First-principles data

Task: estimate the r²SCAN+rVV10 result for Sr2CaAl2Sb4 (space group C2/m, #12).
Answer: ε2^inter(3 eV) 17 and ε2^inter(5 eV) 11

Q: What does r2SCAN give for Cs4Au3 (space group I-43d, #220)?
A: The ε2^inter(0.5 eV) is 7.8, the ε2^inter(0.75 eV) is 6.6, the ε2^inter(1 eV) is 8.3, the ε2^inter(1.25 eV) is 4.6, the ε2^inter(1.5 eV) is 2.5 and the ε2^inter(2 eV) is 0.44.

Q: What does r2SCAN give for LaCoP (space group I4_1md, #109)?
A: The ε2^inter(0.5 eV) is 13, the ε2^inter(0.75 eV) is 20, the ε2^inter(1 eV) is 18, the ε2^inter(1.25 eV) is 23, the ε2^inter(1.5 eV) is 26 and the ε2^inter(2 eV) is 16.

Q: What does r2SCAN give for SrRhO2 (space group Cmcm, #63)?
A: The ε2^inter(0.5 eV) is 0.72, the ε2^inter(0.75 eV) is 1.1, the ε2^inter(1 eV) is 1.4, the ε2^inter(1.25 eV) is 1.7, the ε2^inter(1.5 eV) is 1.8 and the ε2^inter(2 eV) is 0.86.

Task: estimate the r2SCAN result for Zn7GaAl4 (space group P-3m1, #164).
Answer: ε2^inter(3 eV) 10 and ε2^inter(5 eV) 1.5

Task: estimate the r2SCAN result for LaCu10Ag (space group Pmmm).
Answer: ε2^inter(3 eV) 11 and ε2^inter(5 eV) 5.3

Task: estimate the r2SCAN result for Ni2Sn5 (space group C2/c, #15).
Answer: ε2^inter(0.5 eV) 98, ε2^inter(0.75 eV) 74, ε2^inter(1 eV) 63, ε2^inter(1.25 eV) 51, ε2^inter(1.5 eV) 44 and ε2^inter(2 eV) 33

Task: estimate the r2SCAN result for CrCo2Ni (space group P4/mmm, #123).
Answer: ε2^inter(3 eV) 18 and ε2^inter(5 eV) 5.9